We ran r2SCAN meta-GGA on Na on Hf's site in monoclinic HfO2 (P21/c) (net spin 1 μB at charge -2 and 0 μB at charge -3) (remark: one charge is never the lowest (negative U); from an extrapolated curve; such values missed their lab check) and found that its relaxation energy (charge -2, from the geometry of charge -3) is 0.95 eV and its Huang Rhys factor (charge -2, from the geometry of charge -3) is 29.
When Hf0.5Zr0.5O2 in the tetragonal P42/nmc structure with Mg replacing 3.12% of the cations, charge-balanced by vacancies on 1.56% of the O sites (coherent with the (111) plane of the polar phase at +3% biaxial strain, in its own most stable orientation, one SQS supercell (Zr16Hf15MgO63)) is calculated with DFT (PBEsol) (remark: not checked against measurements; the tetragonal cell is distorted, and is tetragonal only on average), the mean optical permittivity is 5.21.